DFT results

Formula & Case & Method & Remark & Nuclear quadrupole coupling constant C_Q of ¹⁷O [MHz] \\
\hline
amorphous InGaZnO4 of low density (5.24 g/cm³) & O atom (bonded to 2 In, 1 Ga and 1 Zn at 1.83 to 2.35 Å), defect-free, quenched sample 3 & HSE06 on r2SCAN geometries & such values missed their lab check; a learned potential made the glass & -2.28 \\